Simulation summary

## Ca3CdPb2 in #65
PBE results
volume: 29.8 Å³/atom

## AsSeU in #129
r2SCAN, from the elastic constants results
longitudinal sound speed of a polycrystal: 4.02 km/s
shear sound speed of a polycrystal: 2.34 km/s
Debye temperature from the elastic constants: 270 K

## Cu2Ge2Nd in #139
r2SCAN results
remark: 4f levels left out
computed band gap: 0.00 eV

## Bi2F8Hg in #166
PBEsol results
net magnetic moment: 0.00 μB/atom